Calculated properties

TlNdS2 (R-3m, No. 166) by r²SCAN+rVV10 → min. optical phonon freq. 46 cm-1, frequency of the softest polar mode 46 cm-1, Reststrahlen band width (Re ε < 0) within 30–330 cm⁻¹ 76 cm-1
Li4MnOF4 (I4/mmm, No. 139) by r²SCAN+U → volume per atom 9.0 Å³/atom